Computed values

Task: estimate the transition-state theory on rev-vdW-DF2//r2SCAN+rVV10 (no better than guessing on published processes) result for the initial uptake of tetrakis(ethylmethylamido)hafnium after the inhibitor acetic acid (100 Pa; a layer with a one-molecule gap in each cell wherever it stays) on Cu(111) (clean) vs. a-SiO2 (4.1 OH nm⁻²) (precursor at 10 Pa) (remark: this method missed its lab check on sticking probabilities; first steps on ideal surfaces, not a film's selectivity; one patch of a glass that a learned potential made; the slab has a lower form; this approach missed its lab check on selectivity; uptake on Cu(111) is rough; uptake on SiO2 is rough).
Answer: log10 of the uptake rate ratio of Cu(111) to SiO2 at 150 °C -13.9